{"formula": "Al9Nb2Ta(100) surface", "sg": "C2/m", "case": "t_film = 12.8 Å", "xc": "GGA-PBEsol", "electron work function [eV]": 4.17}
{"formula": "Cu8Ti", "sg": "I4/mmm", "xc": "PET-OMAD-S (machine-learned potential)", "bulk elastic modulus [GPa]": 152}
{"formula": "Cu3AsS4", "sg": "P-43m", "case": "In substituting for As, 1 in 4", "xc": "r2SCAN+SOC", "energy of substitution [eV]": -1.69}
{"formula": "CuPt3CaBa", "sg": "R3m", "xc": "GGA-PBEsol", "bulk elastic modulus [GPa]": 116}